Computed values

- Mg<sub>3</sub>Zr [P4/nmm, no. 129]: r2SCAN meta-GGA mean Bader atomic volume of magnesium 21.4 Å3, mean Bader atomic volume of zirconium 26.9 Å3